Computed values

At the harmonic transition-state theory on RPBE//rev-vdW-DF2 level, the reaction Rh(cod)(Cp)* → Rh(cyclo[CH2CH2CHCHCH2CHCHCH])(Cp)* + H* on Rh(111) precovered with 3.8 NH per nm² (1.57 nm² cell, cod: 1,5-cyclooctadiene) (remark: may be too fast, as any rise to the separated fragments isn't counted; the reactant is unbound in this method, so this means little) shows a lg(k_fwd/s⁻¹) at 200 °C of 2.8, a lg(k_fwd/s⁻¹) at 300 °C of 4.7 and a lg(k_fwd/s⁻¹) at 400 °C of 6.0. At the B2GP-PLYP-D3(BJ)//ωB97X-D3(BJ) level, the gas-phase dissociative ionization e⁻ + Si(NH2)(NMe2)2 → Si(NMe2)2⁺ + NH2 + 2 e⁻ (remark: not checked against measurements) shows a 0 K thermochemical threshold energy of 9.87 eV. According to r2SCAN on HSE06 geometries, the V_C–Hᵢ pair in zinc-blende SiC (3C polytype, charge 0, spin 1/2, about C2v symmetry, nucleus: Si with 4 C at 1.89 Å, 3.01 Å from the atom with the most spin, mean of 2 alike) has an atomic spin population (Voronoi partitioning) of 0.017 electrons. According to PBEsol ΔSCF on r2SCAN+rVV10 geometries, a Cl atom (in Cl3Hf; bonded to Hf, and to Pt of the surface) of the adsorbed product of the step HfCl4 → HfCl3* + Cl* on bare (111)-oriented platinum surface (surface coverage 0.94 nm⁻²) (remark: not checked against measurements; the program warned about the relaxation's electronic state; the product may have lower forms) has a ΔBE(Cl 2p3/2) vs. Cl bonded to Hf in HfCl₄(g) (adsorbate-free surface work function Φ added) of -2.24 eV.